DFT results

compound, symmetry, case, experiment, functional, remark, result
Cu4SiGeS6, Cm, keeping the Cu4SiGeSe6 lattice, -, DFT-r2SCAN, -, average nearest-neighbour interatomic distance 2.254 Å; mean bond length between the S site and its 4 nearest neighbours 2.412 Å
barium zirconium tin oxide (Ba2ZrSnO6), Fm-3m, -, -, PET-MAD-S 1.6+D3(BJ) (machine-learned potential), -, mean atomic volume 14.4 Å3/atom
Ge2SSe3, Cm, -, -, MVS, -, calculated Eg 1.86 eV
SnGe3Si6, Imm2, +1.5% biaxial strain in the (100) plane, -, GFN1-xTB (tight binding), doubtful: the gap is so narrow that the bands may be crossed or inverted, calculated Eg 0.05 eV
TaRuNiCu intermetallic, P-1, -, -, r²SCAN+rVV10, -, DOS within ~0.4 eV of EF 0.327 states/eV per atom
ZrTa3Zn2 intermetallic, Fmm2, -, -, DFT-PBEsol, -, lowest optical-branch frequency at the BZ center (negative for an imaginary mode) 60.44 cm-1; λ 0.918; mean free path le of conduction electrons at room temperature 2.068 nm
indium gallium antimonide (InGa2Sb3), P6_3mc, -, -, PET-OMAD-S (machine-learned potential), -, lowest optical-branch frequency at the BZ center (negative for an imaginary mode) 23.74 cm-1; mean κ_lat (T = 300 K) 8.262 W/(m K); 300 K lattice thermal conductivity (LTC) transverse to the c axis 8.808 W/(m K); lattice thermal conductivity in the c direction at room temperature 7.171 W/(m K); direction-averaged lattice contribution to the thermal conductivity at room temperature with every element isotopically pure 8.348 W/(m K)
tetragonal barium peroxide, I4/mmm, +1.5% [001]/[110] shear strain, -, WC, -, calculated smallest valence-to-conduction band gap at the same k-point 2.171 eV
Ag3Ga2 intermetallic, P-3m1, -, -, HISS+SOC, -, calculated Eg 0.00 eV
mercury bismuth arsenide (HgBiAs), R3m, -, -, WC, -, calculated Eg 0.00 eV
211 MAX phase vanadium aluminum carbide, -, -, -, MACE-MPA-0 (machine-learned potential), without LO-TO splitting, ω_max(Γ) 532 cm-1
manganese zinc telluride (MnZn3Te4), P-42m, ε_biax = +1.6% in the (110) plane, -, DFT-PBEsol, -, max. Γ phonon freq. (computed cell) 207.3 cm-1; maximum atom-resolved spin moment 4.230 μB; energy relative to the unstrained structure 3.762 meV/atom; ⟨σ∥⟩ (tension positive) 1.324 GPa
Mn2N (dimanganese nitride), P6_3/mmc, "+3.6% (0001) biaxial strain, out-of-plane dimension fixed", -, MACE-MPA-0 (machine-learned potential), -, energy relative to the unstrained structure 26.53 meV/atom; ⟨σ∥⟩ (tension positive) 11.94 GPa
Ti3NbMoGe3, P4mm, -, -, DFT-r2SCAN, -, E_form -0.27 eV atom⁻¹
CuGaBr4, I-4, -, -, RPA@r²SCAN, -, E_form -0.93 eV atom⁻¹
MnAl5, P-62m, "+1.5% biaxial strain in the (0001) plane, other dimensions held", -, DFT-PBEsol, without LO-TO splitting, ω_max(Γ) 405 cm-1
anatase titania, I4_1/amd, -, "a = 3.786 Å (anatase, 298 K), density = 3.84 g/cm³ (anatase, specific gravity)", DFT-r2SCAN, -, cell parameter a 3.786 Å; unit-cell parameter c 9.591 Å; volumetric mass density 3.858 g/cm³; average nearest-neighbour interatomic distance 1.937 Å; shortest interatomic distance involving Ti 1.937 Å
Be2CuGaTe4, I-42m, -, -, DFT-PBEsol, -, lowest optical-branch frequency at the BZ center (negative for an imaginary mode) 73.26 cm-1; average high-frequency dielectric constant 9.911; isotropically averaged refractive index n(λ → ∞) 3.148
ZrSi2O6, C2/m, -, -, DFT-r2SCAN, -, volumetric mass density 4.604 g/cm³; average nearest-neighbour interatomic distance 1.776 Å; cell parameter a 8.920 Å; b 3.449 Å; unit-cell parameter c 6.442 Å; conventional unit-cell parameter β 117.7 degrees
FePdPt2, P4/mmm, "+1.5% uniaxial strain along [110], other dimensions held", -, DFT-r2SCAN, -, magnetic moment 1.17 Bohr magnetons per atom
rock-salt hafnium monocarbide, -, uniaxially strained by +1% along [110], -, PET-OMat-S (machine-learned potential), without LO-TO splitting, ω_max(Γ) 372 cm-1
potassium cobalt bismuth oxide (K3Co2BiO6), C2/m, -, -, SevenNet-l3i5 (machine-learned potential), not the ground state, bulk modulus B 81 GPa
silver gold germanide (Ag4Au4Ge), I4/mmm, -, -, DFT-HSE06, -, E_form 0.01 eV atom⁻¹
potassium lithium antimonide (KLi2Sb), R3m, -, -, DFT-PBEsol, -, lowest optical-branch frequency at the BZ center (negative for an imaginary mode) 58.26 cm-1; mean κ_lat (T = 300 K) 2.288 W/(m K); 300 K lattice thermal conductivity (LTC) transverse to the c axis 2.775 W/(m K); lattice thermal conductivity in the c direction at room temperature 1.314 W/(m K); direction-averaged lattice contribution to the thermal conductivity at room temperature with every element isotopically pure 2.303 W/(m K)
3R-WS2, R3m, +2.4% shear strain between [11-20] and [1-100], -, PET-OMat-S+D3(BJ) (machine-learned potential), -, energy relative to the unstrained structure 3.045 meV/atom; σ_shear 2.276 GPa
strontium calcium lead telluride (SrCa2PbTe4), P2/m, -, -, DFT-PBEsol, doubtful, effective mass of electrons 0.38 m_e
titanium tantalum carbide (TiTaC2), P4mm, -, -, DFT-PBEsol, -, DOS within ~0.4 eV of EF 0.288 states/eV per atom
potassium thallium tantalum selenide (K2TlTaSe4), I-42m, ε_biax = -1.2% in the (001) plane, -, DFT-HSE06, -, calculated smallest valence-to-conduction band gap at the same k-point 2.925 eV
Ga2PSb, Cm, -, -, DFT-r2SCAN, -, mean bond length between the P site and its 4 nearest neighbours 2.402 Å
AgAlSiSe4, I-4, -, -, MS-B86bl, -, effective mass of electrons 0.22 m_e
calcium magnesium selenide (CaMgSe2), P4/mmm, -, -, DFT-PBEsol, -, effective mass of electrons 0.28 m_e
Cs2WOCl5, I4mm, -, -, MACE-MPA-0 (machine-learned potential), without LO-TO splitting, ω_max(Γ) 858 cm-1